Calculated properties

At the PBEsol level, Si: the Si(001) surface with 2 F added, structure b76416 shows an energy relative to the initial configuration of -0.39 eV.